First-principles data

Ba4Ge2Bi5 (P2/m) by r2SCAN+rVV10 → real relative permittivity (n² − k²) at 633 nm 3.1, imaginary part of the relative permittivity at 633 nm 13